Computed values

Crystal & Space group & System & Method & Remark & Result \\
\hline
perovskite SrTiO3 with 4 Ca for Sr in 8 formula units & - & one quasi-random cell, (111) film at +2% biaxial strain, space group P1 & r²SCAN+rVV10 & not checked against measurements; the perovskite cell's tilts and polarity may come from its cation order & strain energy relative to the stress-free cell 53.7 meV per formula unit \\
polar orthorhombic (Pca21) ZrO2 with N on 3.12% of the anion sites and Cl on 3.12% of the anion sites & - & stress-free, Zr32O60N2Cl2 cell, uniform polarization reversal with the polar and spacer layers swapping roles & GGA-PBEsol & the same calculation in r2SCAN+rVV10 missed its lab check; real films switch at far lower fields & intrinsic coercive field from the path's steepest slope (forward) 10.1 MV/cm; intrinsic coercive field from the path's steepest slope (backward) 1.4 MV/cm \\
diamond-cubic Ge & Fd3̄m, no. 227 & V_Ge-Sb_Ge complex, at the measured lattice, charge 0, spin 1/2, about Cs symmetry, nucleus: Ge with 4 Ge at 2.45 to 2.46 Å, 4.09 Å from the atom with the most spin, mean of 2 alike & DD-PBE0 on HSE06 geometries & the isotropic part lacks core polarization & isotropic ⁷³Ge hyperfine coupling a -14.1 MHz; axial ⁷³Ge hyperfine coupling b (A∥ = a + 2b) -1.91 MHz \\
anatase TiO₂ & - & point defect Heᵢ, in the lowest form on its migration path & HSE & not checked against measurements & lowest principal value of the elastic dipole (positive if it expands the crystal) (charge 0) 0.2 eV; middle principal value of the elastic dipole (positive if it expands the crystal) (charge 0) 3.3 eV; highest principal value of the elastic dipole (positive if it expands the crystal) (charge 0) 4.9 eV \\
zinc-blende Si₀.₅Ge₀.₅ & - & Sb_Si-P_Ge complex, an ordered alloy, charge +1, spin 1/2, about C3v symmetry, nucleus: Ge with 3 Si at 2.38 to 2.39 Å and 1 Sb at 2.61 Å, 4.43 Å from the atom with the most spin, mean of 3 alike & r²SCAN on HSE06 geometries & - & net spin on the atom (in its Voronoi cell) 0.041 electrons \\
gaseous Fe(NO)2 & - & name: dinitrosyliron & G0W0@ωB97X-D3(BJ)//ωB97X-D3(BJ) & not checked against measurements; spin-contaminated & binding energy of occupied level 13 (counted from the highest, with levels of like energy grouped) 17.1 eV; binding energy of occupied level 14 (counted from the highest, with levels of like energy grouped) 17.8 eV; binding energy of occupied level 15 (counted from the highest, with levels of like energy grouped) 20.5 eV; binding energy of occupied level 16 (counted from the highest, with levels of like energy grouped) 21.4 eV; binding energy of occupied level 17 (counted from the highest, with levels of like energy grouped) 22.5 eV; binding energy of occupied level 18 (counted from the highest, with levels of like energy grouped) 23.1 eV \\
the reaction SiN(CH3)2* → N(CH3)2* + Si* on Ru/Si-terminated CsCl-type RuSi(110) precovered with 6.2 C per nm² & - & 0.97 nm² cell & harmonic transition-state theory on optB88-vdW//rev-vdW-DF2 & the same calculation in rev-vdW-DF2 missed its lab check on clean surfaces' barriers; the surface itself rearranges; the layer rearranges into a higher form than its reference, and a lower one may exist; an adsorbed state may be short-lived; the saddle has no imaginary mode on a rigid slab; may include a further rebuilding of the surface; the barrier may be too low, as DFT didn't follow the whole path; the saddle is mainly another motion than the bond's breaking & log10 of the forward rate constant in s⁻¹ (200 °C) 4.8; log10 of the forward rate constant in s⁻¹ (300 °C) 6.1; log10 of the forward rate constant in s⁻¹ (400 °C) 7.1 \\
a free-standing (001) film of 6 cation layers cut from polar orthorhombic (Pca21) Hf0.5Zr0.5O2 & - & polar axis c, Hf and Zr in alternate planes, with 2 NH3 taken up on each face per 26 Å² cell, faces named by its polarization as cut & one-shot HSE06 on r²SCAN+rVV10 orbitals and geometries & not checked against measurements; the film left that phase as it relaxed, and what it became depends on the search & excess energy per surface area (mean of both faces, relative to the crystal and free NH3 at 0 K) 0.550 J/m²; energy relative to the bulk monoclinic (P21/c) phase and free NH3 at 0 K 217.9 meV per cation \\